* rhombohedral Li<sub>4</sub>Pu<sub>3</sub>ZrSe<sub>8</sub> (space group R-3m): r2SCAN formation energy -1.69 eV/atom
* Ta2WSe2S4 (space group P3m1): r²SCAN+rVV10 formation energy -1.00 eV/atom
* rhombohedral TlAg<sub>2</sub>LaCl<sub>6</sub> (space group R3): r²SCAN+rVV10 formation energy -1.59 eV/atom
* MgInRhO4 (space group P4122): r2SCAN formation energy -1.82 eV/atom
* orthorhombic CuPtSbS<sub>2</sub> (space group Cmc2<sub>1</sub>): r2SCAN formation energy -0.46 eV/atom
* hexagonal BaIr (space group P6<sub>3</sub>/mmc): r²SCAN+rVV10 formation energy -0.25 eV/atom
* triclinic ZnMn<sub>2</sub>CrO<sub>6</sub> (space group P1): r²SCAN+U formation energy -1.98 eV/atom
* monoclinic V<sub>2</sub>Co<sub>3</sub>Pt<sub>4</sub> (space group C2/m): r2SCAN formation energy -0.35 eV/atom
* tetragonal TiPd<sub>9</sub>Te<sub>2</sub> (space group P4/mmm): r2SCAN formation energy -0.34 eV/atom
* orthorhombic PmMnO<sub>3</sub> (space group Pnma): r²SCAN+U formation energy -2.99 eV/atom
* trigonal Cm<sub>2</sub>SiI<sub>2</sub> (space group P-3m1): r²SCAN+rVV10 formation energy -1.18 eV/atom
* tetragonal La<sub>3</sub>AgIn<sub>2</sub> (space group P4/mmm): r2SCAN formation energy -0.51 eV/atom
* monoclinic C<sub>8</sub>H<sub>10</sub>N<sub>4</sub> (space group P2<sub>1</sub>/c): r²SCAN+rVV10 formation energy -0.09 eV/atom
* monoclinic CaAl<sub>2</sub>SiO<sub>6</sub> (space group P2<sub>1</sub>/c): r2SCAN formation energy -3.25 eV/atom; vs measured: CaAl2SiO6 (Ca-Tschermak clinopyroxene, C2/c): formation enthalpy -3306 kJ/mol (298 K)
* orthorhombic AgAu<sub>2</sub> (space group Pnma): r2SCAN formation energy -0.06 eV/atom
* orthorhombic Ba<sub>5</sub>Sb<sub>4</sub> (space group Cmce): r²SCAN+rVV10 formation energy -1.32 eV/atom
* trigonal LiAg<sub>4</sub>Cl<sub>5</sub> (space group P3m1): r²SCAN+rVV10 formation energy -0.88 eV/atom
* rhombohedral BaP<sub>2</sub>TeO<sub>8</sub> (space group R32): r2SCAN formation energy -2.25 eV/atom
* CaTi2Ga4 (space group I4/mmm): r2SCAN formation energy -0.50 eV/atom
* RhNaF4 (space group P2_1/c): r2SCAN formation energy -2.23 eV/atom
* tetragonal La<sub>2</sub>Pd<sub>4</sub>PtSn<sub>3</sub> (space group P-4m2): r2SCAN formation energy -0.81 eV/atom
* monoclinic Cs<sub>2</sub>Mn(SO<sub>4</sub>)F<sub>3</sub> (space group P2<sub>1</sub>/c): r²SCAN+U formation energy -2.42 eV/atom
* tetragonal Mg<sub>14</sub>CoVO<sub>16</sub> (space group P4/mmm): r²SCAN+U formation energy -2.87 eV/atom
* BiNiTe (space group P3m1): r²SCAN+rVV10 formation energy -0.17 eV/atom